Simulation summary

monoclinic HfO2 (P21/c), Lu on Hf's site next to Sc on Hf's site, charge -1, spin 1/2, about C1 symmetry, nucleus: Sc with 7 O at 2.06 to 2.25 Å, part of the defect, 2.1 Å from the atom with the most spin by PBEsol on HSE06 geometries (remark: transition-metal guests' couplings missed their lab check; this charge is never the stable one) → isotropic component of the ⁴⁵Sc hyperfine interaction -10.3 MHz, (A∥ − a_iso)/2 for the ⁴⁵Sc nucleus 0.30 MHz
amorphous Ga-Zn mixed oxide with a molar Ga-to-Zn ratio of 1:2, O atom (neighbours Ga at 1.95 Å (which has 4 O), Ga at 1.95 Å (4 O), Ga at 1.97 Å (3 O), Zn at 2.20 Å (4 O); 2.59 Å from the defect) at an O vacancy (charge 0; the missing O was bonded to 2 Ga and 2 Zn; nearest metals Ga at 1.6 Å, Ga at 1.7 Å, Zn at 2.6 Å, Zn at 2.8 Å and Zn at 3.3 Å) by r2SCAN with half a core hole (remark: such values missed their lab check; a learned potential made the glass; includes a lasting rearrangement of the glass) → shift in the O K-edge absorption threshold with respect to the same atom without the defect -0.25 eV, change in oxygen K-edge X-ray absorption centroid energy from that of the same atom without the defect -0.49 eV
tetragonal P42/nmc ZrO2 with Ho substituting 18.8% of the cation sites and charge-compensating vacancies on 4.69% of the O sites, σ = 0, single SQS configuration, Zr26Ho6O61 by DFT-PBEsol (remark: the same calculation in r2SCAN+rVV10 missed its lab check; the polar phase is strongly distorted; a more distorted form of the stress-free polar phase is lower; nearer to cubic than to tetragonal) → E − E_Pca2_1 -68.0 meV per formula unit
gas-phase abstraction from Nb(CH3)3Cl2 by NH2 to form Nb(CH2)(CH3)2Cl2 and NH3 by transition-state theory with Eckart tunneling on r2SCAN-D4//ωB97X-D3(BJ) (remark: not checked against measurements) → log₁₀[k∞(100 °C)/(cm³ molec⁻¹ s⁻¹)] -13.0, log₁₀[k∞(200 °C)/(cm³ molec⁻¹ s⁻¹)] -12.9, log₁₀[k∞(300 °C)/(cm³ molec⁻¹ s⁻¹)] -12.8, log₁₀[k∞(400 °C)/(cm³ molec⁻¹ s⁻¹)] -12.7